Computed values

1. Sr$_2$CsO$_6$I in No. 148: WC theoretical band gap 2.6 eV
2. Zn$_4$YCa in No. 216: AM05 theoretical band gap 0.0 eV
3. InCsS$_2$ in No. 166: HSE theoretical band gap 3.0 eV
4. MgCd3Zn2Se6 in P3m1: GGA-PBEsol theoretical band gap 0.8 eV